Formula, Symmetry, System, Method, Remark, Result
monoclinic HfO2, P21/c, "F on O's site next to Lu on Hf's site, charge -1, spin 1/2, on the O site with 3 Hf at a mean 2.08 Å, about C1 symmetry, nucleus: O with 4 Hf at 2.12 to 2.29 Å, 2.13 Å from the atom with the most spin", DD-PBE0 on HSE06 geometries, -, ¹⁷O isotropic hyperfine coupling constant -4.14 MHz; uniaxial hyperfine constant b of the oxygen-17 nucleus (A∥ = a + 2b) -7.12 MHz; oxygen-17 quadrupole coupling constant (QCC) 0.37 MHz; integrated spin magnetization in the atom's Voronoi volume 0.089 electrons
hafnon (hafnium silicate), -, "silicon-silicon pair (Si_Hf–Si_Hf), charge -1, spin 1/2, about C1 symmetry, nucleus: O with 2 Si at 1.64 to 2.07 Å and 1 Hf at 2.18 Å, 2.07 Å from the atom with the most spin", PBEsol on HSE06 geometries, this charge is never the stable one, ¹⁷O isotropic hyperfine coupling constant -48.4 MHz; uniaxial hyperfine constant b of the oxygen-17 nucleus (A∥ = a + 2b) -10.3 MHz; oxygen-17 quadrupole coupling constant (QCC) 3.71 MHz; integrated spin magnetization in the atom's Voronoi volume 0.071 electrons
α-quartz SiO2, P3221, "S on O's site next to interstitial H, charge 0, spin 1/2, about C1 symmetry, nucleus: O with 2 Si at 1.61 Å, 2.45 Å from the atom with the most spin", PBEsol on HSE06 geometries, this charge is never the stable one, ¹⁷O isotropic hyperfine coupling constant -4.81 MHz; uniaxial hyperfine constant b of the oxygen-17 nucleus (A∥ = a + 2b) -2.32 MHz; oxygen-17 quadrupole coupling constant (QCC) -5.32 MHz; integrated spin magnetization in the atom's Voronoi volume 0.013 electrons
ordered Hf0.5Zr0.5O2, Pc, "lanthanum-yttrium pair (La_Hf–Y_Zr), polar orthorhombic phase, Hf and Zr in alternate (001) planes, charge -1, spin 1/2, about C1 symmetry, nucleus: O with 2 Hf at 2.13 to 2.20 Å, 1 Zr at 2.27 Å and 1 O at 2.28 Å, with the most spin", DFT-HSE06, this charge is never the stable one; the defect's images may have set the spin's place, ¹⁷O isotropic hyperfine coupling constant -58.1 MHz; uniaxial hyperfine constant b of the oxygen-17 nucleus (A∥ = a + 2b) -87.6 MHz; oxygen-17 quadrupole coupling constant (QCC) -8.44 MHz; η 0.05; integrated spin magnetization in the atom's Voronoi volume 0.550 electrons; l = 0 projected spin population in the atom's PAW sphere 0.011 electrons